cubic tantalum carbide (TaC) in Fm-3m, no. 225, interstitial F (F_i) diffusion, at rest F takes a site of C and pushes that atom out, under 1 bar of F2, as if the solution stayed dilute and no compound formed; PBEsol + harmonic transition-state theory on rescaled r2SCAN geometries and vibrations (remark: not checked against measurements; one saddle of the network is mostly a move of host atoms, with an assumed prefactor); log10 permeability in atoms/(m·s) at 100 °C -39.2; log10 permeability in atoms/(m·s) at 400 °C -13.8; log10 permeability in atoms/(m·s) at 800 °C -2.0
RuSi in Pm-3m, Cl migration by the interstitial mechanism, under 1 bar of Cl2, as if the solution stayed dilute and no compound formed; r2SCAN+rVV10 + harmonic transition-state theory on rescaled r2SCAN geometries and vibrations (remark: not checked against measurements; the small cell strains the interstitial, raising its energy; the small cell strains the saddle, raising its energy); log10 permeability in atoms/(m·s) at 100 °C -112.3; log10 permeability in atoms/(m·s) at 400 °C -54.4; log10 permeability in atoms/(m·s) at 800 °C -27.4